Within r2SCAN+rVV10, BP4S3Br3 (P21/m) is found to have a single-crystal elastic constant C46 of -1.7 GPa.
Y3Cu4Si2 (C2/m) was studied in r2SCAN meta-GGA, where its silicon electric field gradient (Vzz) equals 1.40 ×10²¹ V/m² and its (Vxx − Vyy)/Vzz at the Si site equals 0.48.
orthorhombic calcium erbium sulfide (CaEr2S4) (Pnma) was studied in r2SCAN meta-GGA, where its mean Bader atomic volume of calcium equals 13.6 Å^3, its mean Bader atomic volume of erbium equals 14.8 Å^3 and its mean Bader atomic volume of sulfur equals 29.7 Å^3.
Within r2SCAN+rVV10, tetragonal Fr4TeSe (P4/mmm) is found to have an in-plane (ab) hole effective mass of 2.0 m₀ and a hole effective mass along c of 3.4 m₀.
monoclinic Cs2NpB2O7 (C2/c) was studied in r2SCAN meta-GGA, where its theoretical band gap Eg equals 1.77 eV.
tetragonal CaPt4Ga2 (P4_2/mnm) was studied in r2SCAN meta-GGA, where its atomic volume equals 17.2 Å³ per atom.
Within r2SCAN meta-GGA, orthorhombic Sc2Ni3Si5 (Ibam) is found to have a mean imaginary dielectric constant ε₂ due to interband transitions at wavelengths of 800 to 2500 nm of 37.
tetragonal CaTa2Ir2 (I4/mmm) was studied in r2SCAN meta-GGA, where its minimum Ta–Ir interatomic distance equals 2.58 Å and its minimum Ca–Ir interatomic distance equals 3.39 Å.
tetragonal Mg5RhAg4 (P4/mmm) was studied in r2SCAN meta-GGA, where its ε1 at 633 nm equals -12 and its imaginary part of the dielectric function at 633 nm equals 13.
Ca2HfMoO6 (P21/c) was studied in HSE06 hybrid DFT, where its magnitude of the largest Mo magnetic moment within atomic spheres equals 1.08 Bohr magnetons.
Within r2SCAN meta-GGA, orthorhombic La5Pt2Au2 (Cmce) is found to have a number of 5d electrons per gold atom in filled states of 9.5 and an Au 5d-band center vs. EF (occupied states) of -5.00 eV.
monoclinic Zr2Pd2Al (C2/c) was studied in r2SCAN meta-GGA, where its zirconium electric field gradient (Vzz) equals -2.47 ×10²¹ V/m², its (Vxx − Vyy)/Vzz at the Zr site equals 0.78, its magnitude of e²qQ/h at the Zr site equals 10.5 MHz, its highest Zr NQR frequency equals 2.88 MHz, its palladium electric field gradient (Vzz) equals 8.20 ×10²¹ V/m² and its (Vxx − Vyy)/Vzz at the Pd site equals 0.53.
When PdPtF6 (R-3) is measured, the saturation moment per atom is 0.212 μB (LiSbF6 type, 4.2 K, magnetization vs 1/H). Within r2SCAN meta-GGA, rhombohedral PdPtF6 (R-3) is found to have a magnetization M of 0.25 Bohr magnetons per atom.
orthorhombic Hf2ZrIr (Cmcm) was studied in r2SCAN meta-GGA, where its bare intraband plasma frequency ħω_p equals 3.55 eV, its minimum Drude plasma frequency over polarization directions equals 2.41 eV, its lowest-energy plasmon equals 16.00 eV, its Q_LSP (−ε′/ε″) at 633 nm equals 0.03, its solar energy absorption of an opaque layer equals 41 % and its visible light transmission (VLT) through a 10 nm film equals 23 %.
rhombohedral Tl3MnSc3S8 (R-3m) was studied in r2SCAN meta-GGA, where its mean Bader atomic volume of thallium equals 29.3 Å^3, its mean Bader atomic volume of manganese equals 9.6 Å^3, its mean Bader atomic volume of scandium equals 10.1 Å^3 and its mean Bader atomic volume of sulfur equals 27.7 Å^3.
Within r2SCAN meta-GGA, Na2Cd(SO4)2 (C2/c) is found to have an energy above the ground-state hull of 0.0 meV/atom, a cohesive energy of the solid of 4.23 eV atom⁻¹ and a density ρ of 3.60 g/cm3.
KTlCl4 (I41/a) was studied in r2SCAN+rVV10, where its band-gap shift per unit pressure equals -6.8 meV/GPa, its theoretical band-gap deformation potential dE_g/d ln V equals 0.12 eV, its theoretical derivative of the smallest direct gap with respect to ln V equals 0.12 eV and its hydrostatic bulk modulus equals 17.8 GPa.
Within r2SCAN+rVV10, monoclinic Sr4GeTeI2 (P2/m) is found to have an electron effective mass mn* (density of states) of 0.47 m₀, an effective density of states for electrons at T = 300 K of 8.2e+18 per cm³, an energy separation between the two lowest conduction bands of 0.58 eV, a hole effective mass mh* of 0.81 m₀, a hole DOS mass mdh of 1.9 m₀ and an effective density of states for holes at T = 300 K of 6.8e+19 per cm³.
Within r2SCAN+rVV10, orthorhombic RbSr2US5 (Immm) is found to have a magnetization M of 0.00 Bohr magnetons per atom.
orthorhombic Ti4CP2 (Pbam) was studied in r2SCAN meta-GGA, where its bare intraband plasma frequency ħω_p equals 2.18 eV, its minimum Drude plasma frequency over polarization directions equals 1.98 eV, its lowest-energy plasmon equals 9.74 eV, its solar energy absorption of an opaque layer equals 50 %, its visible light transmission (VLT) through a 10 nm film equals 34 % and its width of the hyperbolic region equals 0.00 eV.
Within r2SCAN+U, CaLaNiO4 (I4mm) is found to have a number of 5d electrons per lanthanum atom in filled states of 1.2, a La 5d-band center vs. EF (occupied states) of -3.19 eV, a number of 4f electrons per lanthanum atom in filled states of 0.2, a La 4f-band center vs. EF (occupied states) of -2.31 eV, a number of 3d electrons per nickel atom in filled states of 8.0 and a Ni 3d-band center vs. EF (occupied states) of -3.89 eV.
Within r2SCAN+rVV10, triclinic C14H26N4 (P-1) is found to have a minimum C–H interatomic distance of 1.09 Å, a minimum C–N interatomic distance of 1.30 Å and a nearest-neighbour spacing d(N–N) of 1.33 Å.
Within r2SCAN+rVV10, orthorhombic C6H13ClN2 (Cmc2_1) is found to have an electron band mass of 1.40 m₀.
Within r2SCAN meta-GGA, monoclinic Ba3AgSn (P2_1/m) is found to have a mean Bader atomic volume of barium of 35.0 Å^3, a mean Bader atomic volume of silver of 36.7 Å^3 and a mean Bader atomic volume of tin of 62.4 Å^3.